Relaxed structures from a DFT study of the gas-phase protolysis SiH2ClOH + H2O → SiH2(OH)2 + HCl

They can include metastable forms and fragments. Learned potentials proposed many of the starting structures.

A free molecule (1 Cl, 3 H, 1 O and 1 Si atoms, singlet), relaxed in ωB97X-D3(BJ):
6
pbc="F F F"
O -0.467 1.198 0.275
H 0.248 1.841 0.293
Si -0.096 -0.38 0.052
H 0.82 -0.888 1.098
H -1.377 -1.109 0.019
Cl 0.873 -0.663 -1.738
